Compound  Symmetry  System  Method  Remark  Result
gamma-dicalcium silicate  Pnma  neutral Ca-site vacancy (V_Ca), 4a position, fractional coordinates 0, 0, 0, calcium-rich environment  r2SCAN meta-GGA  -  unrelaxed formation energy E_f 10.67 eV; net magnetic moment change Δμ 2 μB
CuGa₃As₂Se₂  P-4m2  excess electron self-trapped as a small polaron  r2SCAN meta-GGA  no self-trapped carrier was found  trapping energy 0.00 eV